Calculated properties

Calculations on C2A (space group Ima2, no. 46) (ion: Cu, by: interstitial, directions: 1) with a search for hops corrected in HSE06 (with a learned potential, which alone relaxed some or all structures) (remark: here with no correction for the supercell's size) yield a migration barrier for interstitial Cu along the easiest path, by HSE06 of 0.46 eV.
With r2SCAN+rVV10, we obtain for MgAl₂Te₄ (space group R3̄m, no. 166) an energy of formation of -0.66 eV per atom.
With DFT (r2SCAN), we obtain for Ta2Co3Ge (space group P63/mmc) a shear modulus of 109 GPa and a Young's modulus of 281 GPa.
With an estimate of the branch point (r2SCAN+rVV10), we obtain for LiCuSiS₃ (space group Cc, no. 9) (remark: by a rule for s and p bands) a height of the branch point above the valence-band top of 1.04 eV.
Calculations on Cs₂PtTe₂S (space group C2/m, no. 12) with r2SCAN+rVV10 yield a shear modulus of 6 GPa and a Young's modulus of 17 GPa.
With r2SCAN+rVV10, we obtain for manganese bismuth selenide (space group C2/m, no. 12) an energy of formation of -0.58 eV per atom.
Calculations on the (100) face of SnTa₂SeS₄ (space group P2₁/c, no. 14) with r2SCAN+rVV10 yield a surface energy of 0.20 J/m².
Calculations on RbBe₂I₅ (space group P31m, no. 157) with r2SCAN+rVV10 yield an elongation of the equilibrium shape of 1.
With DFT (r2SCAN), we obtain for the (0001) face of Cu₆Te₂Se (space group P3̄m1, no. 164) a work function of 4.05 eV.
Calculations on calcium hexaborate (space group P2₁3, no. 198) with hybrid DFT (HSE06) yield a computed least direct gap of 7.32 eV.
With r2SCAN+U, we obtain for ilmenite-type CuVO3 (space group R-3) a shear modulus of 31 GPa and a Young's modulus of 86 GPa.
Calculations on Ca₄TeO₇ (space group P2₁, no. 4) with hybrid DFT (HSE06) yield a net moment of 0.00 μB per atom.
With hybrid DFT (HSE06), we obtain for V2SiO4 (space group Pmma) a computed least direct gap of 2.67 eV.
Calculations on Y₂TeO₆ (space group P2₁2₁2₁, no. 19) with DFT (r2SCAN) yield a shear modulus of 68 GPa and a Young's modulus of 175 GPa.
Calculations on the (0001) surface of Sc2Hf3Si3 (space group P63/mcm) with DFT (r2SCAN) yield a work function of 3.11 eV.
With r2SCAN+rVV10, we obtain for Hf6Ge7Se7 (space group P2/c) a shear modulus of 71 GPa and a Young's modulus of 174 GPa.
With DFT (r2SCAN), we obtain for Fe₃CrN₄ (space group P4̄m2, no. 115) a bulk modulus of 176 GPa.
With hybrid DFT (HSE06), we obtain for K2CaOsO6 (space group Fm-3m) a computed band gap of 2.06 eV.
Calculations on HfTa₂C₂ (space group P6₃mc, no. 186) with DFT (r2SCAN) yield a net moment of 0.00 μB per atom.
Calculations on the (010) face of LaAcN₂ (space group Pmn2₁, no. 31) with r2SCAN+rVV10 yield a semilocal ionisation energy of 2.29 eV and a semilocal electron affinity of 1.40 eV.
With r2SCAN+rVV10, we obtain for the (001) surface of Cs6Pb5InBr18 (space group P1) a surface energy of 0.20 J/m².
Calculations on the (103) surface of Hg5Ga2Se8 (space group P-4) with DFT (r2SCAN) yield a surface energy of 0.30 J/m².
Calculations on NaYSnO4 (space group Pnma) with r2SCAN+rVV10 yield a volume of 12.4 Å³ per atom.
With r2SCAN+rVV10, we obtain for BiIn₂Te₃ (space group P3̄m1, no. 164) a net moment of 0.00 μB per atom.